{"compound": "PdFeNaO4", "space_group": "P2/m, monoclinic", "system": "temperature: 300", "method": "r2SCAN+U", "share of the heat-carrying phonons' scattering that is by four-phonon collisions at 300 K by the Boltzmann equation in r2SCAN+U [%]": 8.6, "free path beyond which half of the heat is carried at 300 K by the Boltzmann equation in r2SCAN+U [nm]": 31.6}
{"compound": "FeMn2CsO6", "space_group": "C2/m, monoclinic", "system": "temperature: 300", "method": "r2SCAN+U", "share of the heat-carrying phonons' scattering that is by four-phonon collisions at 300 K by the Boltzmann equation in r2SCAN+U [%]": 8.3, "free path beyond which half of the heat is carried at 300 K by the Boltzmann equation in r2SCAN+U [nm]": 24.1}